the gas-phase dissociation SnMe3(OCH2CF3) → SnMe2(OCH2CF3) + CH3 | ωB97M-V//ωB97X-D3(BJ) (remark: not checked against measurements) | bond dissociation energy at 0 K 2.97 eV
B2 ScIr, structure optimized with r2SCAN | DFT (PBEsol) | ballistic conductance per area (across the (001) plane) 0.273 ×10¹⁵ S/m² | ballistic conductance per area (across the (110) plane) 0.299 ×10¹⁵ S/m² | ballistic conductance per area (across the (111) plane) 0.307 ×10¹⁵ S/m²
gas-phase reaction ScCl3(OMe2) → ScCl3 + Me2O | a collision-limit estimate on CCSD(T)//PBE0-D3(BJ) (remark: not checked against measurements) | log10 of an upper bound on the high-pressure rate constant in s⁻¹ (200 °C) 0.2 | log10 of an upper bound on the high-pressure rate constant in s⁻¹ (300 °C) 3.2 | log10 of an upper bound on the high-pressure rate constant in s⁻¹ (400 °C) 5.3
amorphous In-Ga-Zn oxide (In:Ga:Zn = 1:3:2), Ga atom (bonded to 5 O at 1.88 to 2.04 Å), defect-free, quenched sample 7 | HSE06 on r²SCAN geometries (remark: such values missed their lab check; a learned potential made the glass) | quadrupole coupling C_Q of ⁷¹Ga -18.7 MHz
monoclinic HfO2, arsenic atom occupying an oxygen lattice site (As_O), O sublattice position coordinated by 4 Hf atoms, mean separation 2.20 Å, total spin magnetization 0 μB (charge state +3), 1 μB (charge state +2), metastable state of the +2 defect | DD-r²SCAN (remark: it has rearranged away from the named sites; one charge is never the lowest (negative U); such values missed their lab check) | relaxation energy (charge +3, from the geometry of charge +2) 2.06 eV | Huang Rhys factor (charge +3, from the geometry of charge +2) 50 | effective phonon energy (charge +3, along the +3/+2 configuration coordinate) 38 meV | relaxation energy (charge +2, from the geometry of charge +3) 1.59 eV | Huang Rhys factor (charge +2, from the geometry of charge +3) 57 | effective phonon energy (charge +2, along the +3/+2 configuration coordinate) 25 meV
standard-density a-SiO2 network prepared by the bond-switch technique, one triplet O2 molecule, min.-energy site, 1 cell, d(center–nearest atom) = 3.25 Å in pristine glass, min. contact d(O···O) = 3.19 Å | PBE0-D3(BJ) on r²SCAN+rVV10 geometries (remark: not checked against measurements; the glass is a bond-switching model; the search can miss sites where the gas takes an electron or reacts) | solution energy (from the free gas, negative if bound) -0.24 eV
short-circuited W(110)/Pca2_1-Hf0.5Zr0.5O2(001)/W(110) heterostructure, 8 cation planes thick, ordered alloy, bcc W strained to fit the film, abrupt single-domain model, polarization counted from cubic fluorite, with 1 O removed for each outermost cation at its top interface, polarized toward the top interface, planes counted from the interface that the polarization points away from | r²SCAN+rVV10 (remark: not checked against measurements) | mean cation Bader charge in cation plane 7 2.64 e | mean cation Bader charge in cation plane 8 1.89 e
cubic Y2O3 [Ia-3], Ru on Y's site, on the 8a site with 6 O neighbours at a mean 2.28 Å | DD-RSH-CAM | zero phonon line (hole capture at charge 0) 3.75 eV | relaxation energy (hole capture at charge 0) 1.09 eV | mean phonon energy (hole capture at charge 0) 66 meV | lower bound on the Huang Rhys factor (hole capture at charge 0) 16.4 | classical barrier to nonradiative capture (hole capture at charge 0) 1.63 eV | emission peak if radiative (hole capture at charge 0) 2.66 eV